Task: estimate the r2SCAN result for MgPtTeO₆ (P6₃22).
Answer: volume 11.9 Å³/atom

Q: What does r2SCAN give for Li₃Ag₂AuGa₄Al₂O₁₂ (C2/m)?
A: The energy above competing phases is 24 meV/atom.